Calculated properties

* Y6In3O (space group Cmc21): r²SCAN formation energy -0.98 eV atom⁻¹
* Sc4BBr5 (space group C2/m): r²SCAN formation energy -1.56 eV atom⁻¹
* RbKIn2I4 (space group P2/m): r²SCAN+rVV10 electron effective mass for density of states calculations 0.49 m_e, electron effective density of states (Nc) at 300 K 8.7e+18 cm⁻³, CB1–CB2 separation 0.56 eV, hole effective mass 3.0 m_e, hole DOS effective mass 6.2 m_e, VB effective density of states at 300 K 3.9e+20 cm⁻³
* Mn5Ti3O16 (space group Cm): r²SCAN+U energy above the ground-state hull 86 meV atom⁻¹, density 4.42 g/cm³
* Pb3MnBr8 (space group C222): r²SCAN+U+rVV10 effective mass of electrons along the crystallographic c axis 0.24 m_e, effective electron mass in the a direction 0.28 m_e, me*[010] 1.9 m_e
* Pd2Bi (space group Cmcm): r²SCAN ε2 at 0.5 eV excluding the intraband (Drude) term 68, ε2 at 0.75 eV excluding the intraband (Drude) term 43, ε2 at 1 eV excluding the intraband (Drude) term 33, ε2 at 1.25 eV excluding the intraband (Drude) term 29, ε2 at 1.5 eV excluding the intraband (Drude) term 28, ε2 at 2 eV excluding the intraband (Drude) term 24
* FeCo7 (space group Cmmm): r²SCAN L* 83, colour parameter a* -2, CIELAB b* 7, C* (CIELAB color) 7
* Gd3Cu2CmO8 (space group P4mm): HSE calculated smallest valence-to-conduction band separation at the same k-point 2.37 eV
* Ba3Au3Ga2 (space group Cmcm): r²SCAN R at λ = 450 nm 44 %, R at λ = 550 nm 49 %, R at λ = 633 nm 54 %, R at λ = 650 nm 53 %
* Cs2TcIBr5 (space group I4mm): r²SCAN+rVV10 maximum sphere-projected spin moment 2.22 μ_B
* Fe2AlGe (space group P4/mmm): r²SCAN site-averaged Fe spin moment (incl. induced contributions) 1.68 μ_B
* SrCa2Zn2Si2 (space group R-3m): r²SCAN+rVV10 formation energy -0.45 eV atom⁻¹
* TaO(AsO4) (space group Pnma): r²SCAN O 2p electron count per atom (filled states) 4.9, occupied O 2p band centre relative to the VBM -2.54 eV
* SrAu3Sn (space group I4mm): r²SCAN N(EF) 0.43 per eV per atom
* La3Rh2B2N3 (space group I4/mmm): r²SCAN average QTAIM atomic volume of La 19.7 Å^3, average QTAIM atomic volume of Rh 16.1 Å^3, average QTAIM atomic volume of B 5.5 Å^3, average QTAIM atomic volume of N 15.9 Å^3
* RbSrNbO4 (space group P21/m): r²SCAN average QTAIM atomic volume of Rb 28.7 Å^3, average QTAIM atomic volume of Sr 18.2 Å^3, average QTAIM atomic volume of Nb 11.8 Å^3, average QTAIM atomic volume of O 20.0 Å^3